Simulation summary

orthorhombic AlCoLa (Pbcm, No. 57), (1 0 0) surface, 16.7 Å slab / HSE06 / WF 2.23 eV
monoclinic CuBr2 (C2/m, No. 12), two-dimensional (2D) nanosheet, 2-layer / rev-vdW-DF2 / WF 6.14 eV
hexagonal Sn2Rh4YCa (P-6m2, No. 187), (11-20) surface, 8.9 Å slab / r2SCAN+SOC / WF 3.94 eV
monoclinic AlAg3 (C2/m, No. 12), (1 0 0) surface, 6.0 Å slab / HSE06 / WF 4.23 eV
VMoS3Se, I-on-S substitution (I_S) (site 2 of 3) in a sheet, I doping level: 16.7% / r2SCAN (remark: doubtful) / WF 5.94 eV
orthorhombic NiFeTi4 (Cmmm, No. 65), (1 0 0) surface, 8.4 Å slab / LDA / WF 3.97 eV
rhombohedral NiCo2Fe2 (R3m, No. 160), (11-20) surface, 4.9 Å slab / HSE12s / WF 3.85 eV
V4Pd5, (001) film, about 7 Å thick, with Ag for the outermost Pd / r2SCAN (remark: doubtful: this method may have relaxed the cell to another structure than the given one) / WF 4.03 eV